First-principles data

Q: What does DFT-PBEsol give for tetragonal lithium indate [I4$_{1}$/amd] (+3% (001) biaxial strain)?
A: The lowest q = 0 optical phonon frequency ν$_{opt}$ (minus sign if imaginary) is 135.4 1/cm, the average high-frequency dielectric constant is 4.554, the mean long-wavelength refractive index is 2.134 and the extraordinary minus ordinary refractive index is -0.040.